{"formula": "thermal ALD of ruthenium on Ru(101̄1) with ruthenocene as the precursor and HCOOH as the co-reactant", "case": "doses: 10 Pa for 2 s then 100 Pa for 10 s, with 5 s purges", "xc": "a mean-field microkinetic model on r²SCAN+rVV10//rev-vdW-DF2 (worse than guessing on published processes)", "remark": "this model missed its lab check; the model has no sink for the precursor's carbon, so any that stays limits growth; no growth of Ru, with solid C favoured; that may be false, as this functional puts deposition too far uphill", "net number of Ru atoms deposited per unit area per cycle at 100 °C [atoms/nm²]": 0.00, "net number of Ru atoms deposited per unit area per cycle at 200 °C [atoms/nm²]": 0.00, "net number of Ru atoms deposited per unit area per cycle at 300 °C [atoms/nm²]": 0.00}
{"formula": "thermal atomic layer deposition of RuSi from sequential pulses of RuH₂(PF₃)₄ and then SiH₂Cl₂ on the Ru/Si-terminated (110) surface of CsCl-type RuSi", "case": "doses: 10 Pa for 2 s then 100 Pa for 10 s, with 5 s purges", "xc": "a mean-field microkinetic model on optB88-vdW//rev-vdW-DF2 (worse than guessing on published processes)", "remark": "this model missed its lab check; growth from the precursor alone may be false; some by-products' volatility is assumed; unlimited, CVD-like growth from an endless supply of gas, off the film's composition; not yet steady", "net number of Ru atoms deposited per unit area per cycle at 200 °C [atoms/nm²]": 0.86, "net number of Si atoms deposited per unit area per cycle at 200 °C [atoms/nm²]": 1.3}